Simulation summary

rev-vdW-DF2 run on bare Cu(111), ordered monolayer of the alkyne C20H38 (R-C≡CH → RCC* + ½ H2, R = octadecyl), 5.21 molecules per nm², 2 per cell finished: number of gauche bonds in the tails = 0 per cell, mean number of bonds to the surface = 4.5 per molecule, mean bond length from the molecule's C to the surface's Cu = 2.17 Å
hybrid DFT (HSE06) run on ZrO2:(In,Ta) in the polar Pca2₁ phase, on 6.25% and 6.25% of cation sites respectively, unstressed, disorder represented by a single Zr28In2Ta2O64 quasirandom cell (remark: not checked against measurements) finished: mean optical permittivity = 4.69
DFT (r2SCAN) run on Si dangling bond with three C neighbors and an added Cl atom near the polar 4H-SiC/SiO2 interface, depth 0.8 Å in the 4H-SiC, SiO2 on Si-face (0001), interface 1 (remark: one site in one model; shallow levels aren't counted; a lower structure may be missing) finished: stable charge across the gap of 4H-SiC = 0.00 e
ωB97X-D3(BJ) run on gaseous Rh(hfac)(cod)⁺, doublet, cation of: (1,5-cyclooctadiene)(hexafluoroacetylacetonato)rhodium finished: Hirshfeld charge on the Rh atom = 0.60 e, Hirshfeld charge on the hexafluoroacetylacetonato ligand = -0.13 e, Hirshfeld charge on the 1,5-cyclooctadiene ligand = 0.53 e, Hirshfeld spin population on the Rh atom = 0.95, Hirshfeld spin population on the hexafluoroacetylacetonato ligand = 0.03, Hirshfeld spin population on the 1,5-cyclooctadiene ligand = 0.02
hybrid DFT (HSE06) run on cubic Y2O3 [Ia-3], vacancy of O next to a vacancy of Y, in its lowest form at each charge (remark: not checked against measurements) finished: relaxation volume (charge -2, Fermi level at the valence band top) = 10.3 Å³, relaxation volume (charge -2, Fermi level at the conduction band bottom) = 1.0 Å³
RPA@PBEsol//r²SCAN+rVV10 run on acetic acid adsorbed on bare Ge(100), with buckled dimers (p(2×2)), coverage 0.78 per nm², intact (remark: this method missed its lab check) finished: adsorption energy (negative if bound) = -0.73 eV
hybrid DFT (HSE06) run on gallium(III) nitride, Zr_i defect, in the lowest-energy configuration along its migration path (remark: a rival form or path lies close; not checked against measurements) finished: lowest principal value of the elastic dipole (positive if it expands the crystal) (charge +2, Fermi level at the valence band top) = 26.9 eV, middle principal value of the elastic dipole (positive if it expands the crystal) (charge +2, Fermi level at the valence band top) = 32.5 eV, highest principal value of the elastic dipole (positive if it expands the crystal) (charge +2, Fermi level at the valence band top) = 33.3 eV
PBE0-D3(BJ)//ωB97X-D3(BJ) run on dissociative electron attachment to gas-phase C2F3Br yielding C2F3⁻ + Br, parent molecule: bromotrifluoroethylene (remark: not checked against measurements) finished: thermochemical threshold energy at 0 K = 1.35 eV